{"compound": "LaZnF5", "space_group": "C2/c", "method": "r²SCAN+SOC", "valence-band spin splitting Δv [meV]": 0.00, "valence-band linear Rashba/Dresselhaus spin-splitting coefficient [eV Å]": 0.00, "conduction-band spin splitting [meV]": 0.00, "coefficient α of the linear-in-k spin splitting in the conduction band [eV Å]": 0.00}
{"compound": "C12H18BrN4O3Re", "space_group": "P-1, no. 2", "method": "r²SCAN+SOC", "valence-band spin splitting Δv [meV]": 0.00, "valence-band linear Rashba/Dresselhaus spin-splitting coefficient [eV Å]": 0.00, "conduction-band spin splitting [meV]": 0.00, "coefficient α of the linear-in-k spin splitting in the conduction band [eV Å]": 0.00}
{"compound": "BaMg(SO4)2", "space_group": "R-3", "method": "r²SCAN+SOC", "valence-band spin splitting Δv [meV]": 0.00, "valence-band linear Rashba/Dresselhaus spin-splitting coefficient [eV Å]": 0.00, "conduction-band spin splitting [meV]": 0.00, "coefficient α of the linear-in-k spin splitting in the conduction band [eV Å]": 0.00}
{"compound": "sodium indium fluoride (NaIn2F7)", "space_group": "Cmmm, no. 65", "method": "r²SCAN+SOC", "valence-band spin splitting Δv [meV]": 0.00, "valence-band linear Rashba/Dresselhaus spin-splitting coefficient [eV Å]": 0.00, "conduction-band spin splitting [meV]": 0.00, "coefficient α of the linear-in-k spin splitting in the conduction band [eV Å]": 0.00}
{"compound": "Ag3Bi3GeS8", "space_group": "R-3m, no. 166", "method": "r²SCAN+SOC", "valence-band spin splitting Δv [meV]": 0.00, "valence-band linear Rashba/Dresselhaus spin-splitting coefficient [eV Å]": 0.00, "conduction-band spin splitting [meV]": 0.00, "coefficient α of the linear-in-k spin splitting in the conduction band [eV Å]": 0.00}
{"compound": "LiZnInF6", "space_group": "P42nm", "method": "r²SCAN+SOC", "valence-band spin splitting Δv [meV]": 1, "conduction-band spin splitting [meV]": 0.00}
{"compound": "niobium pentafluoride", "space_group": "C2/m, no. 12", "method": "r²SCAN+SOC", "valence-band spin splitting Δv [meV]": 0.00, "valence-band linear Rashba/Dresselhaus spin-splitting coefficient [eV Å]": 0.00, "conduction-band spin splitting [meV]": 0.00, "coefficient α of the linear-in-k spin splitting in the conduction band [eV Å]": 0.00}
{"compound": "Tl3VSe2S2", "space_group": "Fmm2, no. 42", "method": "r²SCAN+SOC", "valence-band spin splitting Δv [meV]": 8, "valence-band linear Rashba/Dresselhaus spin-splitting coefficient [eV Å]": 0.24, "conduction-band spin splitting [meV]": 2, "coefficient α of the linear-in-k spin splitting in the conduction band [eV Å]": 0.07}